DFT results

HfNi4Cu (F-43m) / HSE06 (remark: doubtful: it includes the strain energy of another functional's geometry) / ΔH_f -0.27 eV atom⁻¹
NiAs-type SnCu / GAM / ΔH_f 0.14 eV atom⁻¹
KInSi (P-6m2) / PBEsol+D3(BJ) / ΔH_f -0.02 eV atom⁻¹
YNbO4 (P2/c) / SOGGA (remark: doubtful: it includes the strain energy of another functional's geometry) / ΔH_f -3.23 eV atom⁻¹
CuGaSn (F-43m) / LDA / ΔH_f -0.05 eV atom⁻¹
PdNiCuGa (I-4m2) / RPA@r2SCAN / ΔH_f -0.40 eV atom⁻¹
CaIr2BP (I4mm) / PBEsol / ΔH_f -0.73 eV atom⁻¹
Pb3MgS4 (R-3m) / r2SCAN / ΔH_f -0.89 eV atom⁻¹